Computed values

[r2SCAN+D3(BJ)] ScSiSe3 (R-3), +3% biaxial strain in the (0001) plane: volume = 25.2 Å³ per atom
[DFT-PBEsol] DyRbSe2 (dysprosium rubidium selenide) (R-3m): volume = 29.6 Å³ per atom